Formula  System  Method  Remark  Result
amorphous indium gallium oxide with an atomic In:Ga ratio of 3:1  In atom (bonded to 5 O; to 6 O without the defect; 2.50 Å from the defect) at an O vacancy (charge 0; the missing O was bonded to 2 In and 2 Ga; nearest metals Ga at 1.7 Å, In at 2.3 Å, Ga at 2.4 Å, In at 2.5 Å and Ga at 3.5 Å)  HSE06 on r2SCAN geometries  such values missed their lab check, which had only other elements; a learned potential made the glass; the structure isn't a minimum in HSE06; it may ionize in a larger cell  indium-115 quadrupolar coupling C_Q -263 MHz
amorphous In-Ga-Zn oxide (In:Ga:Zn = 5:1:6)  In atom (bonded to 6 O; 3.55 Å from the defect) at an O vacancy with one H 2.0 Å away (charge -1; as H on metal; the missing O was bonded to 1 In, 1 Ga and 1 Zn; the metals nearest to the vacant site are Zn at 1.6 Å, Ga at 1.7 Å, In at 2.3 Å, Zn at 3.4 Å and In at 3.4 Å)  LAK on r2SCAN geometries  such values missed their lab check, which had only other elements; a learned potential made the glass; it may ionize in a larger cell; metals trap two of the electrons, and in HSE06 such forms are almost never as stable as charge +1  indium-115 quadrupolar coupling C_Q -299 MHz
amorphous indium zinc oxide with an atomic In:Zn ratio of 1:1  In atom (bonded to 5 O; 3.18 Å from the defect) at interstitial H (charge -1; as a hydroxyl; nearest metals In at 2.5 Å, In at 2.7 Å, In at 2.8 Å, In at 2.8 Å and In at 3.1 Å)  HSE06 on r2SCAN geometries  such values missed their lab check, which had only other elements; a learned potential made the glass; it may ionize in a larger cell; metals trap two of the electrons, and in HSE06 such forms are almost never as stable as charge +1  indium-115 quadrupolar coupling C_Q -81 MHz
amorphous In-Ga-Zn oxide (In:Ga:Zn = 3:1:2)  In atom (bonded to 4 O; 3.80 Å from the defect) at an O vacancy with one H 2.1 Å away (charge -1; as H on metal; the missing O was bonded to 3 In; the metals nearest to the vacant site are In at 1.8 Å, In at 2.1 Å, In at 2.5 Å, In at 3.7 Å and In at 3.7 Å)  LAK on r2SCAN geometries  such values missed their lab check, which had only other elements; a learned potential made the glass; the structure isn't a minimum in HSE06; it may ionize in a larger cell; metals trap two of the electrons, and in HSE06 such forms are almost never as stable as charge +1  indium-115 quadrupolar coupling C_Q 224 MHz
amorphous In-Ga-Zn oxide (In:Ga:Zn = 2:3:1)  In atom (bonded to 4 O and 1 H; to 6 O without the defect; 1.99 Å from the defect) at an O vacancy holding two H (charge 0; as two H on metals; the missing O was bonded to 2 In and 1 Ga; nearest metals Ga at 1.8 Å, In at 2.1 Å, In at 2.5 Å, Ga at 3.0 Å and Zn at 3.0 Å)  LAK on r2SCAN geometries  such values missed their lab check, which had only other elements; a learned potential made the glass  indium-115 quadrupolar coupling C_Q -125 MHz
amorphous indium gallium oxide with an atomic In:Ga ratio of 1:5  In atom (bonded to 6 O; 3.61 Å from the defect) at interstitial H (charge -1; as H on metal; nearest metals In at 1.7 Å, Ga at 2.3 Å, Ga at 2.7 Å, Ga at 2.9 Å and Ga at 3.0 Å)  HSE06 on r2SCAN geometries  such values missed their lab check, which had only other elements; a learned potential made the glass; usually not the lowest form at this charge; includes a lasting rearrangement of the glass  indium-115 quadrupolar coupling C_Q -161 MHz
amorphous phase of In-Ga-Zn-O with 3:2:1 cation stoichiometry  In atom (bonded to 5 O; 2.57 Å from the defect) at interstitial H (charge +1; as a hydroxyl; nearest metals In at 2.3 Å, In at 2.5 Å, In at 2.6 Å, Zn at 2.7 Å and In at 2.8 Å)  r2SCAN meta-GGA  such values missed their lab check, which had only other elements; a learned potential made the glass  indium-115 quadrupolar coupling C_Q 254 MHz; electric field gradient asymmetry parameter 0.37
amorphous In-Zn oxide (In:Zn = 1:2)  In atom (bonded to 5 O; to 6 O without the defect; 2.75 Å from the defect) at an O vacancy holding two H (charge 0; as two H on metals; the missing O was bonded to 2 In and 2 Zn; nearest metals In at 2.1 Å, Zn at 2.2 Å, Zn at 2.4 Å, In at 2.8 Å and Zn at 3.0 Å)  LAK on r2SCAN geometries  such values missed their lab check, which had only other elements; a learned potential made the glass; includes a lasting rearrangement of the glass  indium-115 quadrupolar coupling C_Q 184 MHz
a-InGaZnO₄ (cooling rate 3 K/ps)  In atom (bonded to 5 O at 2.10 to 2.18 Å), defect-free quenched configuration #6  r2SCAN meta-GGA  such values missed their lab check, which had only other elements; a learned potential made the glass  indium-115 quadrupolar coupling C_Q 317 MHz; electric field gradient asymmetry parameter 0.11
amorphous phase of In-Ga-Zn-O with 3:1:1 cation stoichiometry  In atom (bonded to 4 O and 1 H; to 5 O without the defect; 1.77 Å from the defect) at an O vacancy holding one H (charge -1; as H on metal; the missing O was bonded to 2 In and 2 Zn; nearest metals Zn at 1.7 Å, In at 1.9 Å, Zn at 2.2 Å, In at 2.4 Å and Zn at 3.3 Å)  LAK on r2SCAN geometries  such values missed their lab check, which had only other elements; a learned potential made the glass; it may ionize in a larger cell; metals trap two of the electrons, and in HSE06 such forms are almost never as stable as charge +1  indium-115 quadrupolar coupling C_Q 217 MHz
amorphous indium zinc oxide with an atomic In:Zn ratio of 2:1  In atom (bonded to 5 O; 3.76 Å from the defect) at an O vacancy holding two H (charge +2; as one H on metal and a hydroxyl; the missing O was bonded to 4 In; nearest metals In at 1.9 Å, In at 2.4 Å, In at 2.5 Å, In at 2.9 Å and Zn at 3.5 Å)  HSE06 on r2SCAN geometries  such values missed their lab check, which had only other elements; a learned potential made the glass  indium-115 quadrupolar coupling C_Q 311 MHz
amorphous indium gallium oxide with an atomic In:Ga ratio of 2:1  In atom (bonded to 6 O at 2.13 to 2.34 Å), defect-free quenched configuration #5  HSE06 on r2SCAN geometries  such values missed their lab check, which had only other elements; a learned potential made the glass  indium-115 quadrupolar coupling C_Q 151 MHz
amorphous phase of In-Ga-Zn-O with 2:1:2 cation stoichiometry  In atom (bonded to 6 O at 2.10 to 2.27 Å), defect-free quenched configuration #5  HSE06 on r2SCAN geometries  such values missed their lab check, which had only other elements; a learned potential made the glass  indium-115 quadrupolar coupling C_Q 186 MHz
amorphous indium gallium oxide with an atomic In:Ga ratio of 1:2  In atom (bonded to 6 O; to 5 O without the defect; 3.08 Å from the defect) at interstitial H (charge -1; as a hydroxyl; nearest metals Ga at 2.3 Å, Ga at 2.5 Å, In at 2.5 Å, Ga at 2.9 Å and In at 3.0 Å)  r2SCAN meta-GGA  such values missed their lab check, which had only other elements; a learned potential made the glass; metals trap two of the electrons, and in HSE06 such forms are almost never as stable as charge +1; includes a lasting rearrangement of the glass  indium-115 quadrupolar coupling C_Q -277 MHz; electric field gradient asymmetry parameter 0.21
amorphous phase of In-Ga-Zn-O with 2:1:3 cation stoichiometry  In atom (bonded to 5 O and 1 H; to 5 O without the defect; 1.88 Å from the defect) at interstitial H (charge -1; as H on metal; nearest metals Zn at 1.9 Å, In at 1.9 Å, Zn at 2.1 Å, Zn at 2.2 Å and In at 3.4 Å)  HSE06 on r2SCAN geometries  such values missed their lab check, which had only other elements; a learned potential made the glass; usually not the lowest form at this charge; includes a lasting rearrangement of the glass  indium-115 quadrupolar coupling C_Q 247 MHz
amorphous In-Zn oxide (In:Zn = 5:1)  In atom (bonded to 5 O; 3.52 Å from the defect) at an O vacancy (charge +2; the missing O was bonded to 3 In; nearest metals In at 2.3 Å, In at 2.4 Å, In at 2.4 Å, In at 3.2 Å and In at 3.5 Å)  LAK on r2SCAN geometries  such values missed their lab check, which had only other elements; a learned potential made the glass; the sign means little, as η is near 1  indium-115 quadrupolar coupling C_Q -281 MHz